Relaxed structures from a DFT study of interstitial H near the interface of nitrided SiO2 on 4H-SiC(11-20)

They can include metastable forms and reference structures, such as a clean host or a free molecule. Learned potentials proposed many of the starting structures, and made any amorphous part.

A periodic cell (C136H9N24O120Si214, charge -1), relaxed in HSE06:
503
Lattice="10.6618 10.0772 0 -10.6618 10.0772 0 0.2082 1.0451 27.3764" pbc="T T T"
Si -8.03 10.243 0.615
Si 2.633 10.242 0.62
C -7.939 12.205 0.582
C 2.724 12.203 0.58
Si 0.949 2.882 0.658
Si -0.71 5.386 0.702
Si -4.463 7.814 0.728
Si 6.209 7.811 0.741
C -4.359 9.689 0.719
C 6.303 9.686 0.722
Si -2.647 10.479 0.741
Si 8.012 10.481 0.748
Si 0.951 12.956 0.654
Si -0.708 15.46 0.7
Si 4.593 5.282 0.802
Si 0.937 7.84 0.8
Si -4.398 12.928 0.804
Si 6.261 12.928 0.803
Si 4.589 15.357 0.795
Si 0.938 17.917 0.787
N -4.452 4.601 0.918
N 0.874 4.642 0.875
N -6.033 7.031 0.926
N 4.637 7.032 0.932
N -0.647 7.133 0.925
N -9.656 9.602 0.872
N 1.006 9.601 0.876
N -2.815 12.226 0.931
N 7.845 12.227 0.935
N -4.449 14.678 0.921
N 0.877 14.717 0.872
N -0.646 17.208 0.92
C 0.038 2.127 2.147
C -1.729 4.667 2.14
C -7.043 9.656 2.14
C 3.619 9.656 2.145
C 0.039 12.204 2.144
C -1.727 14.743 2.139
Si 0.075 0.237 2.186
Si -1.753 2.777 2.193
C 3.581 4.64 2.237
Si -3.499 5.282 2.213
Si 1.818 5.272 2.221
C -3.455 7.17 2.166
C 1.88 7.151 2.241
C 7.211 7.168 2.178
Si -7.013 7.749 2.221
Si 3.652 7.75 2.225
Si -1.68 7.797 2.197
C -1.7 9.699 2.17
C 8.963 9.699 2.171
Si -5.287 10.339 2.214
Si 0.074 10.314 2.187
Si 5.375 10.338 2.216
Si -7.082 12.82 2.216
Si 3.58 12.819 2.214
Si -1.752 12.852 2.19
C 3.581 14.716 2.233
Si 1.819 15.348 2.218
Si -3.496 15.359 2.217
C 1.879 17.229 2.232
Si -1.677 17.873 2.198
C -5.319 12.221 2.262
C 5.343 12.221 2.261
Si 0.916 2.751 3.732
Si -0.841 5.283 3.736
Si -4.362 7.798 3.741
Si 6.301 7.797 3.747
C -4.376 9.69 3.738
C 6.287 9.69 3.739
Si -7.943 10.295 3.719
Si -2.595 10.325 3.742
Si 2.718 10.295 3.72
Si 8.068 10.325 3.744
C -7.972 12.194 3.736
C 2.69 12.194 3.735
Si 0.916 12.829 3.73
Si -0.839 15.36 3.735
C 0.933 4.644 3.76
C -4.378 4.66 3.769
Si 4.495 5.274 3.773
C -6.142 7.174 3.776
C -0.829 7.184 3.761
C 4.522 7.174 3.779
Si 0.959 7.794 3.767
C -9.723 9.686 3.75
C 0.938 9.687 3.751
C -2.601 12.227 3.76
C 8.061 12.227 3.762
Si -4.392 12.844 3.774
Si 6.27 12.844 3.773
C -4.378 14.737 3.771
C 0.934 14.721 3.758
Si 4.495 15.351 3.77
C -0.827 17.26 3.761
Si 0.96 17.87 3.763
Si 0.059 0.241 5.289
C 0.047 2.134 5.281
Si -1.725 2.763 5.296
C 3.603 4.641 5.296
C -1.724 4.652 5.279
Si -3.497 5.285 5.296
Si 1.826 5.274 5.292
C -3.485 7.179 5.28
C 1.844 7.171 5.294
C 7.179 7.178 5.284
Si -7.04 7.798 5.296
Si -1.712 7.802 5.292
Si 3.621 7.798 5.297
C -7.048 9.687 5.269
C -1.718 9.69 5.281
C 3.614 9.687 5.269
C 8.945 9.69 5.283
Si -5.27 10.317 5.278
Si 0.058 10.318 5.288
Si 5.393 10.318 5.278
C -5.284 12.212 5.294
C 0.047 12.211 5.277
C 5.378 12.212 5.293
Si -7.065 12.828 5.281
Si -1.725 12.84 5.294
Si 3.597 12.829 5.279
C -1.723 14.729 5.278
C 3.603 14.719 5.294
Si -3.497 15.361 5.298
Si 1.827 15.352 5.29
C 1.845 17.249 5.292
Si -1.71 17.878 5.292
Si 0.938 2.759 6.819
C 0.94 4.647 6.824
C -4.388 4.652 6.827
Si -0.832 5.283 6.819
Si 4.496 5.279 6.828
C -6.156 7.175 6.829
C -0.824 7.177 6.822
C 4.507 7.175 6.829
Si -4.381 7.802 6.815
Si 0.951 7.799 6.823
Si 6.281 7.801 6.816
C -9.715 9.688 6.827
C -4.386 9.69 6.814
C 0.946 9.688 6.824
C 6.277 9.69 6.812
Si -7.941 10.319 6.816
Si -2.61 10.323 6.819
Si 2.72 10.319 6.814
Si 8.053 10.322 6.82
C -7.949 12.212 6.821
C -2.618 12.217 6.827
C 2.713 12.212 6.818
C 8.045 12.216 6.829
Si -4.394 12.84 6.826
Si 0.938 12.837 6.815
Si 6.269 12.841 6.824
C -4.389 14.729 6.828
C 0.941 14.725 6.822
Si -0.831 15.36 6.818
Si 4.497 15.356 6.827
C -0.822 17.254 6.821
Si 0.952 17.876 6.822
C -3.489 7.179 8.342
C 1.842 7.175 8.347
C 7.174 7.178 8.342
Si -5.276 10.324 8.349
Si 5.386 10.324 8.345
C 0.048 12.214 8.347
C 5.378 12.218 8.349
C 1.843 17.254 8.348
C 0.049 2.136 8.354
Si -1.726 2.762 8.365
C -1.724 4.65 8.354
C 3.604 4.65 8.357
Si -3.497 5.286 8.358
Si 1.829 5.281 8.357
Si -7.045 7.802 8.362
Si -1.714 7.802 8.352
Si 3.615 7.802 8.36
C -7.052 9.692 8.355
C -1.719 9.691 8.351
C 3.61 9.692 8.351
C 8.945 9.69 8.353
Si 0.057 10.321 8.364
C -5.285 12.217 8.351
Si -7.06 12.839 8.362
Si -1.727 12.839 8.363
Si 3.603 12.839 8.36
C -1.724 14.727 8.351
C 3.606 14.729 8.356
Si -3.497 15.362 8.358
Si 1.831 15.359 8.355
Si -1.713 17.878 8.352
Si 0.058 20.397 8.369
Si 0.931 2.758 9.895
C 0.936 4.646 9.886
C -4.389 4.657 9.889
Si -0.839 5.28 9.894
Si 4.498 5.286 9.889
C -6.148 7.182 9.894
C -0.821 7.175 9.877
C 4.513 7.182 9.891
Si -4.374 7.806 9.878
Si 0.956 7.801 9.879
Si 6.288 7.805 9.875
C -9.714 9.689 9.915
C -4.384 9.694 9.874
C 0.947 9.69 9.905
C 6.28 9.693 9.869
Si -7.938 10.32 9.903
Si -2.607 10.324 9.891
Si 2.722 10.321 9.897
Si 8.056 10.324 9.891
C -7.953 12.215 9.903
C -2.623 12.218 9.896
C 2.71 12.217 9.898
C 8.041 12.217 9.9
Si -4.398 12.844 9.884
Si 0.931 12.836 9.887
Si 6.265 12.845 9.881
C -4.391 14.733 9.889
C 0.938 14.726 9.883
Si -0.838 15.356 9.89
Si 4.5 15.363 9.889
C -0.819 17.252 9.877
Si 0.958 17.876 9.882
C 0.04 2.132 11.426
C -1.74 4.646 11.434
C 3.615 4.661 11.418
Si -3.511 5.293 11.428
Si 1.83 5.275 11.416
C -3.481 7.188 11.4
C 1.851 7.18 11.393
C 7.182 7.187 11.397
Si -7.027 7.803 11.438
Si -1.695 7.808 11.412
Si 3.631 7.805 11.432
C -7.048 9.7 11.444
C -1.721 9.699 11.421
C 3.614 9.702 11.434
C 8.942 9.697 11.426
Si -5.262 10.329 11.409
Si 5.397 10.329 11.399
C -5.285 12.23 11.409
C 0.039 12.214 11.41
C 5.38 12.23 11.404
Si -7.072 12.847 11.445
Si -1.744 12.828 11.447
Si 3.59 12.846 11.442
C -1.74 14.724 11.428
C 3.618 14.739 11.418
Si -3.512 15.368 11.427
Si 1.834 15.352 11.413
C 1.855 17.258 11.397
Si -1.695 17.882 11.409
Si -1.743 2.752 11.451
Si 0.058 10.316 11.459
Si 0.057 20.39 11.467
Si -0.821 5.293 12.946
C -0.771 7.178 12.933
Si 0.994 7.806 12.947
C -4.363 9.699 12.944
C 6.295 9.698 12.932
C 0.929 14.714 12.948
Si -0.82 15.369 12.937
C -0.768 17.256 12.93
Si 0.888 2.726 12.992
C 0.926 4.629 12.954
Si 4.478 5.296 12.978
C -6.104 7.176 12.997
C 4.555 7.178 12.988
Si -4.337 7.803 12.96
Si 6.319 7.804 12.952
C 0.948 9.692 13.039
Si -7.951 10.342 12.991
Si -2.583 10.307 12.996
Si 2.7 10.344 12.979
Si 8.071 10.306 12.993
C -7.997 12.226 13.02
C -2.649 12.213 13.014
C 2.663 12.23 13.011
C 8.019 12.21 13.021
Si 0.885 12.81 12.978
Si -4.414 12.852 12.963
Si 6.25 12.853 12.958
C -4.4 14.744 13
C 6.265 14.744 13
Si 4.479 15.369 12.981
Si 1.001 17.871 12.953
C 0.954 19.76 13.065
N -3.333 7.143 14.249
N 2.017 7.108 14.192
N -5.44 12.221 14.237
N 5.222 12.22 14.221
N -3.334 17.225 14.242
N 2.022 17.187 14.211
N -0.091 2.009 14.299
N 3.486 4.628 14.282
N -1.645 9.592 14.314
N 9.013 9.585 14.322
N -0.1 12.113 14.259
N 3.486 14.704 14.286
Si 1.88 5.382 14.382
Si -1.721 7.837 14.41
Si 3.582 7.83 14.447
Si -5.302 10.46 14.373
Si 5.344 10.461 14.351
Si 3.642 12.949 14.444
Si -7.02 12.956 14.448
Si -3.425 15.471 14.449
Si 1.88 15.453 14.384
Si -1.724 17.901 14.404
Si -1.67 2.777 14.516
C -1.665 4.678 14.534
Si -3.424 5.388 14.455
Si -7.068 7.827 14.46
C -7.006 9.693 14.465
C 3.647 9.694 14.451
Si -1.667 12.857 14.504
C -1.671 14.762 14.517
Si -0.066 20.415 14.549
Si -0.044 10.359 14.561
H 3.123 10.046 15.348
H -7.517 10.044 15.37
O -4.317 10.117 15.595
O 6.346 10.127 15.563
O 0.917 5.168 15.693
O -1.031 7.12 15.71
O 0.91 15.249 15.694
O -1.014 17.203 15.708
O -4.226 4.934 15.785
H -2.244 12.363 15.77
H 8.416 12.352 15.781
O -4.213 15.049 15.794
Si -0.675 5.527 15.901
O -6.478 7.33 15.886
O 4.176 7.309 15.859
Si -0.688 15.593 15.885
O 0.499 10.023 16.015
O -7.527 12.599 15.968
O 3.171 12.573 15.962
O 0.428 19.996 16.073
O 4.128 4.674 17.09
Si 6.354 10 17.146
O 4.122 14.715 17.119
Si -4.244 10.006 17.182
Si -4.96 15.144 17.207
Si 5.701 15.095 17.208
H 1 8.255 17.291
O -1.097 5.096 17.398
Si -6.025 7.587 17.414
Si 4.564 7.604 17.398
Si 3.305 13.341 17.402
Si -7.347 13.393 17.389
O -1.143 15.173 17.371
O -5.506 9.098 17.625
O 5.069 9.13 17.56
O -2.874 9.341 17.64
O 7.704 9.286 17.604
Si 0.685 9.649 17.736
Si 0.502 20.041 17.71
O -4.854 6.529 17.754
O 5.765 6.575 17.762
O -4.272 11.486 17.779
O 6.405 11.468 17.764
O 1.854 13.529 18.032
O 0.375 1.426 18.146
O 1.879 3.552 18.058
O 0.407 11.312 18.081
O 6.388 14.048 18.22
O -4.289 14.084 18.217
O -8.75 9.403 18.27
O 3.322 7.363 18.381
O 3.409 17.404 18.426
O -6.461 12.583 18.482
O 4.213 12.552 18.499
O -0.629 19.214 18.532
O 2.102 9.706 18.711
Si 5.815 12.618 18.7
Si -4.855 12.651 18.698
O -0.574 9.133 18.751
Si 0.87 12.564 18.918
Si -0.808 15.003 18.942
Si 0.914 2.666 19.007
Si -0.782 5.049 18.981
Si 8.488 9.243 19.006
Si -2.111 9.311 19.07
Si -7.949 8.467 19.326
O -0.436 13.48 19.27
O 0.438 15.977 19.329
O -0.379 3.539 19.406
O 0.468 6.004 19.357
Si 2.825 8.489 19.442
O -2.76 18.043 19.792
O -2.043 5.536 19.88
O -2.791 8.077 19.888
O -2.052 15.496 19.876
O 8.234 10.539 19.954
O -2.453 10.634 19.959
O -6.767 9.272 20.071
O 4.209 8.963 20.156
O -4.405 12.44 20.219
O 6.304 12.379 20.206
O -8.896 12.271 20.295
O 1.674 12.3 20.307
O 1.761 17.9 20.464
O 1.889 7.806 20.591
Si 0.659 16.76 20.725
Si -2.231 16.862 20.742
Si 0.699 6.756 20.774
Si -2.206 6.886 20.782
Si -3.51 11.311 20.962
Si 7.207 11.277 20.972
O -0.761 17.374 21.218
O -0.728 7.368 21.26
Si 4.61 9.72 21.504
Si -6.142 9.771 21.467
O -4.575 10.179 21.452
O 6.168 10.18 21.565
O 3.683 11.024 21.596
Si 2.317 11.857 21.687
O -6.976 11.097 21.822
Si -8.347 11.923 21.754
O 1.043 5.669 21.938
O 1.055 15.73 21.913
O -3.203 16.648 22.01
O -3.163 6.606 22.053
O -2.671 12.05 22.14
O 8.075 12.06 22.097
O -6.367 8.588 22.547
O 1.197 10.99 22.492
O -9.517 11.068 22.492
O 2.73 13.122 22.635
O -8.009 13.235 22.647
O -0.985 4.112 22.686
O 4.303 8.68 22.7
O -1.016 14.195 22.651
Si -2.342 3.274 23.046
O -3.686 14.285 22.997
O 6.996 14.292 22.962
Si -2.361 13.347 23.056
Si 0.183 5.141 23.195
Si 0.188 15.182 23.166
Si -3.81 5.796 23.3
Si -3.819 15.872 23.302
O -5.344 6.319 23.559
O 5.314 6.317 23.581
Si -5.722 7.89 23.845
Si 4.96 7.885 23.921
O -0.468 6.351 24.018
O -0.423 16.396 24.018
O -4.276 8.545 24.076
O 6.433 8.488 24.122
Si -9.638 10.845 24.086
Si 1.055 10.796 24.082
Si 2.324 3.383 24.212
Si 2.356 13.394 24.178
O 1.209 14.513 24.208
O 1.198 4.517 24.279
O -8.756 9.585 24.533
O -0.494 10.704 24.475
O 10.144 10.725 24.477
O 1.925 9.534 24.556
O -2.058 12.845 24.573
O 8.557 12.842 24.572
O -2.969 5.979 24.684
O -2.937 16.065 24.659
O -8.991 12.123 24.839
O 1.706 12.072 24.836
O -3.079 10.515 25.034
Si -1.565 6.651 25.137
O -6.659 8.225 25.138
O -1.779 8.248 25.068
O 7.58 10.494 25.055
O -7.057 13.822 25.111
O 3.606 13.81 25.103
Si -1.529 16.715 25.126
O -1.73 18.316 25.075
O 4.041 8.196 25.23
Si -3.228 8.931 25.212
Si 7.477 8.907 25.242
Si -1.744 11.398 25.206
Si 8.894 11.408 25.215
Si 2.861 9.15 25.81
Si -7.815 9.172 25.777
O -1.132 6.126 26.607
O -3.756 8.406 26.639
O -7.275 10.485 26.631
O 3.392 10.476 26.647
Si -6.616 14.068 26.64
Si 4.044 14.063 26.631
O -1.118 16.188 26.602
O 6.964 8.386 26.675
H 0.419 3.619 26.798
O 1.891 8.357 26.833
O -1.492 11.403 26.797
O 9.166 11.417 26.801
H 0.423 13.695 26.792
O 1.885 18.451 26.807
O 4.118 5.615 26.873
O -5.067 13.549 26.854
O 5.594 13.547 26.852
O 4.115 15.689 26.865
H -4.688 11.079 27.203
H 5.974 11.071 27.205
